Simulation summary

As1 Ba2 (P21/c, monoclinic)
functional: r2SCAN+rVV10
maximum magnetic moment on an individual atom: 0.07 Bohr magnetons
spontaneous magnetization: 0.00 T

Be4 Si19 Sr4 (I-43m, cubic)
functional: DFT-r2SCAN
net magnetic moment μ: 0.00 μB/atom